Computed values

[SG4] Y2AuIn8 in Cmmm, neutral Y-on-In antisite (site 3 of 3), 33-atom cell: density of states within about 0.4 eV of the Fermi level = 0.431 states/eV per atom
[PBEsol+D3(BJ)] Mg3CuAl3Ge2 in P31m, neutral Mg interstitial (Mg_i), 27-atom simulation cell: density of states within about 0.4 eV of the Fermi level = 0.274 states/eV per atom
[HISS+SOC] Nb5Ir7 in Pmm2: density of states within about 0.4 eV of the Fermi level = 0.611 states/eV per atom
[WC] Co2Hf3Si4 in C2/m: density of states within about 0.4 eV of the Fermi level = 0.565 states/eV per atom
[r2SCAN] Sc2RhZn in Fm-3m, neutral Zn-on-Sc antisite (ZnSc), 32-atom simulation cell: density of states within about 0.4 eV of the Fermi level = 0.577 states/eV per atom
[r2SCAN+D3(BJ)] ZrTaNb2 in P4/mmm: density of states within about 0.4 eV of the Fermi level = 1.401 states/eV per atom
[HSE06] TaCr2 in Fd-3m: density of states within about 0.4 eV of the Fermi level = 0.649 states/eV per atom
[r2SCAN-L] Zr2PdAu3 in P4mm, neutral B interstitial, 24-atom cell: density of states within about 0.4 eV of the Fermi level = 0.452 states/eV per atom
[r2SCAN] Sr3Ag2Zn2P4 in P-3m1, As replacing P (AsP) (3-fold site), 1 out of 12: density of states within about 0.4 eV of the Fermi level = 0.070 states/eV per atom
[r2SCAN] Heusler MnRu2Ga in Fm-3m (remark: not the ground state): density of states within about 0.4 eV of the Fermi level = 0.496 states/eV per atom, spin polarisation near the Fermi level = 63.24 %, largest spin moment on one atom = 3.057 μB
[HSE06] RuIr3 in P63/mmc, Co replacing Ir (CoIr), 1 out of 18: density of states within about 0.4 eV of the Fermi level = 0.772 states/eV per atom, spin polarisation near the Fermi level = 4.58 %, net spin moment of the cell = 4.648 μB, largest spin moment on one atom = 2.454 μB
[r2SCAN] RuCo3Si8 in Fmmm, neutral Si-on-Co antisite (SiCo) (site 2 of 2), 24-atom simulation cell: density of states within about 0.4 eV of the Fermi level = 0.289 states/eV per atom